Computed values

## orthorhombic intermetallic Nb4Ir3Rh [#47]
HSE results
formation energy: -0.6 eV/atom